DFT results

| crystal | symmetry | system | theory | remark | surface energy σ [J m⁻²] |
|---|---|---|---|---|---|
| Ba2HgAsSb | P21/m | (010) surface, 4.7 Å film | GGA-PBEsol | - | 0.57 |
| tetragonal As2 Pd1 Y1(100) surface | P4/nmm | d_slab = 12.0 Å | GGA-PBEsol | doubtful: the cells may differ in a second way, such as a distortion that only some of them made, so their differences needn't come from the stated change | 1.18 |
| orthorhombic Ag1 Pt5(100) surface | Cmmm | d_slab = 7.9 Å | HSE | doubtful: it includes the strain energy of another functional's geometry | 1.77 |
| orthorhombic Al2 Co1 Hf1(001) surface | Cmcm | d_slab = 16.5 Å | GGA-PBEsol | - | 2.19 |
| trigonal Ni1 Pt1(11-20) surface | P3m1 | d_slab = 5.3 Å | HSE | doubtful: it includes the strain energy of another functional's geometry | 1.91 |
| cubic Ga1 Ni2 Ta1(110) surface | Fm-3m | d_slab = 10.4 Å | r²SCAN+rVV10 | - | 2.41 |
| hexagonal Cr1 Rh2(0001) surface | P6_3/mmc | d_slab = 19.1 Å | GGA-PBEsol | - | 1.69 |
| rhombohedral Au1 Ba1 Pd2(11-20) surface | R-3m | d_slab = 11.6 Å | MACE-MPA-0 (machine-learned potential) | - | 0.75 |
| orthorhombic Ge1 Sc3 Te2(001) surface | Fddd | d_slab = 18.0 Å | r²SCAN | - | 1.38 |
| orthorhombic Ge2 Se2 Sn1 Te1(100) surface | Cmc2_1 | d_slab = 8.7 Å | GGA-PBEsol | - | 0.20 |
| monoclinic Ag2 Al1 Cu3(001) surface | P2/m | d_slab = 13.1 Å | HSE12 | doubtful: it includes the strain energy of another functional's geometry | 1.13 |
| tetragonal Fe1 Ru2 V5(100) surface | I4/mmm | d_slab = 4.1 Å | GGA-PBEsol | - | 2.92 |
| tetragonal Ge1 O6 Ti2(001) surface | P4_2/mnm | d_slab = 8.8 Å | rigid-ion Morse (force field) | - | 2.30 |
| monoclinic As2 Pt2 Sr1(010) surface | P2_1/c | d_slab = 8.9 Å | mBEEF | doubtful: it includes the strain energy of another functional's geometry | 0.65 |
| cubic Au1 Ba2 P1(110) surface | Fm-3m | d_slab = 11.0 Å | HSE | - | 0.49 |
| monoclinic Be1 Te2 Zn1(010) surface | Cm | d_slab = 6.2 Å | GGA-PBEsol | - | 0.42 |
| CuMoO4-III(010) surface | P-1 | d_slab = 14.5 Å | BLYP | not the ground state; doubtful: it includes the strain energy of another functional's geometry | 0.42 |
| monoclinic Ag1 Mg6 Pt5(001) surface | P2/m | d_slab = 6.8 Å | HISS | doubtful: it includes the strain energy of another functional's geometry | 1.29 |
| monoclinic S5 Te1 Zn6(100) surface | C2 | d_slab = 5.8 Å | Stillinger-Weber (force field) | - | 1.11 |
| orthorhombic As4 Sc5 Se1(010) surface | Immm | d_slab = 5.4 Å | r²SCAN+SOC | doubtful: it includes the strain energy of another functional's geometry | 0.71 |
| B20 NiSi(001) surface | P2_13 | d_slab = 6.7 Å | LDA | doubtful: it includes the strain energy of another functional's geometry | 1.27 |
| hexagonal Al3 Ru1 Ta2(10-10) surface | P6_3/mmc | d_slab = 8.8 Å | SevenNet-0 (machine-learned potential) | - | 1.65 |
| tetragonal Ag5 Hf1 Mg4(101) surface | P4/mmm | d_slab = 9.4 Å | WC | doubtful: it includes the strain energy of another functional's geometry | 1.45 |
| rhombohedral Ni3 Rh2(0001) surface | R-3m | d_slab = 10.3 Å | r²SCAN | - | 2.24 |